Simulation summary

Calculations on Ag(Pt) in rhombohedral Pt2CuIn4 [R-3m] (1 in 8) with SevenNet-l3i5 (machine-learned potential) yield a substitution energy of 1.21 eV.

Calculations on trigonal SnPt3SSe7 [P3m1] with optB88-vdW yield a density of states within about 0.4 eV of the Fermi level of 0.160 states/eV per atom.

Calculations on the (100) surface of NpIr2Si2 [P4/nmm] (8.2 Å film) with DFT-LDA (remark: not the ground state) yield a density of states within about 0.2 eV of the Fermi level of 2.339 states/eV per atom, a spin polarisation near the Fermi level of 74.66 % and a largest spin moment on one atom of 3.497 μB.

Calculations on neutral V(Sr) in a sheet of SrGe2As2 (35-atom cell) with HSE06 hybrid DFT yield a calculated widest gap near the Fermi level of 0.874 eV.

Calculations on the (101) tetragonal MgZr surface [P4/nmm] (8.7 Å film) with rev-vdW-DF2 yield a work function of 3.72 eV.

With HSEsol, we obtain for Rh substituting for Sr in cubic perovskite SrFeO3 [Pm-3m] (1 in 7) a net spin moment of the cell of 29 μB and a largest spin moment on one atom of 3.734 μB.

Calculations on neutral V(Al) (next to 3 Al, 8 Cu and 1 Ga) in triclinic Cu7GaAl4 [P-1] (24-atom cell, from the pure elements) with DFT (PBEsol) (remark: doubtful) yield a formation energy of 1.05 eV.

Calculations on the (100) tetragonal W2Al5 surface [P4/mbm] (13.7 Å film) with MS0 (remark: doubtful) yield a density of states within about 0.2 eV of the Fermi level of 0.521 states/eV per atom.

Calculations on Na9Li6Mg [R3m] (close pair) with DFT-LDA (remark: doubtful: the cells may differ in a second way, such as a distortion that only some of them made, so their differences needn't come from the stated change) yield an interaction energy of the pair (negative for attraction) of -0.345 eV.

Calculations on a neutral Ta-on-Ti antisite in Ti2Ta4Nb [P-1] (35-atom cell) with DFT (PBEsol) yield a density of states within about 0.4 eV of the Fermi level of 1.439 states/eV per atom.

Calculations on tetragonal Au5SiSb [P4/mmm] with HSE06 hybrid DFT yield a density of states within about 0.4 eV of the Fermi level of 0.238 states/eV per atom.

With HSE06 hybrid DFT, we obtain for neutral V(In) (next to 4 As) in trigonal In2Al4As3Sb3 [P3m1] (48-atom cell) (remark: doubtful: the moment doesn't fit the electron count, so bands are partly filled on this k-mesh) a calculated widest gap near the Fermi level of 0.495 eV, a calculated gap between filled and empty levels of 0.000 eV, a net spin moment of the cell of 2 μB and a largest spin moment on one atom of 0.325 μB.